1. CoPt3 [R-3m], (11-20) surface, 5.4 Å film: r2SCAN meta-GGA ⟨dNN⟩ 2.530 angstrom, extent of the slab's atomic coordinates along the surface normal 3.994 angstrom, shortest nearest-neighbor distance 2.456 angstrom
2. Ti₃Te₄, (110)-oriented slab, approx. thickness 7 Å, S instead of the outermost Te: DFT (PBEsol) ⟨dNN⟩ 2.495 angstrom, thickness between the outermost atoms 5.780 angstrom, separation between a replacement atom and the closest atom in the rest of the thin film 2.348 angstrom
3. Ti₃Zn₂Ga [Cmmm], (100) surface, slab thickness = 4.0 Å: r2SCAN meta-GGA ⟨dNN⟩ 2.668 angstrom, extent of the slab's atomic coordinates along the surface normal 2.027 angstrom, shortest nearest-neighbor distance 2.650 angstrom
4. Sc₂TeS [R3m], (112̄0) surface, slab thickness = 5.6 Å: r2SCAN meta-GGA ⟨dNN⟩ 2.586 angstrom, extent of the slab's atomic coordinates along the surface normal 4.612 angstrom, shortest nearest-neighbor distance 2.467 angstrom
5. Pd4Au [Immm], (001) surface, 20.8 Å film: r2SCAN meta-GGA ⟨dNN⟩ 2.736 angstrom, extent of the slab's atomic coordinates along the surface normal 19.47 angstrom, shortest nearest-neighbor distance 2.703 angstrom
6. Rh7Pt2 [P-31m], (0001) surface, 19.8 Å film: r2SCAN meta-GGA ⟨dNN⟩ 2.679 angstrom, extent of the slab's atomic coordinates along the surface normal 17.65 angstrom, shortest nearest-neighbor distance 2.662 angstrom
7. LaNiCuSi2 [I-4m2], (100) surface, 8.2 Å film: r2SCAN meta-GGA ⟨dNN⟩ 2.447 angstrom, extent of the slab's atomic coordinates along the surface normal 6.364 angstrom, shortest nearest-neighbor distance 2.270 angstrom
8. Y2ZrRh3 [P-3m1], (10-10) surface, 8.2 Å film: r2SCAN meta-GGA ⟨dNN⟩ 2.746 angstrom, extent of the slab's atomic coordinates along the surface normal 6.964 angstrom, shortest nearest-neighbor distance 2.682 angstrom